According to DFT-r2SCAN, a neutral Ti-on-Sr antisite (Ti_Sr) in strontium zirconium titanium oxide Sr2ZrTiO6 [C2/m, No. 12] (supercell of 30 atoms) has a net spin moment of the cell of 2 μB and a largest spin moment on one atom of 0.793 μB.